- zinc blende gallium antimonide, Ca_Ga defect: HSE06 (remark: an unsure finite-size correction; spin-orbit coupling matters here, and is left out; may be too deep; not checked against measurements) transition level above valence band (0/-1) 0.02 eV, transition level below conduction band (0/-1) 0.86 eV
- Al7BN8 in Cm, Ni on Al's site, an ordered alloy, on the 4b site with 4 N neighbours at a mean 1.90 Å: r2SCAN with HSE06 band edges (remark: less sure for a partly filled d or f shell; an unsure finite-size correction; the carriers may be the host's own; a charge may not be stable; the host's gap may be too narrow; this method missed its lab check) transition level above valence band (-2/-3) 4.76 eV, transition level below conduction band (-2/-3) 0.33 eV
- 4H-SiC in P63mc, P on Si's site next to vanadium (V, which isn't a vacancy) on Si's site, in its lowest form at each charge: HSE06 (remark: not checked against measurements) transition level above valence band (+1/0) 1.51 eV, pressure coefficient of the transition level's height above the valence band (+1/0) 14 meV/GPa, pressure coefficient of the transition level's depth below the conduction band (+1/0) -12 meV/GPa
- β-silicon nitride, Ti_Si-Vac_N pair, nitrogen site having 3 silicon neighbours, mean distance 1.73 Å, excess of spin-up over spin-down worth 1 μB at charge 0 and 0 μB at charge -1: HSE06 transition level above valence band (0/-1) 2.82 eV, transition level below conduction band (0/-1) 2.94 eV